DFT results

With hybrid DFT (HSE06), we obtain for Zn2GaAsTe2 (Pmn21) a theoretical direct band gap of 1.58 eV.

Calculations on BaZrCl6 (R-3) with r²SCAN+rVV10 yield a V/N of 30 Å³/atom.

With r²SCAN+rVV10, we obtain for Na6BiAs (P4/nmm, #129) a V/N of 24 Å³/atom.

Calculations on CaCu2S2 (P-3m1, #164) with hybrid DFT (HSE06) yield a theoretical bandgap of 2.4 eV.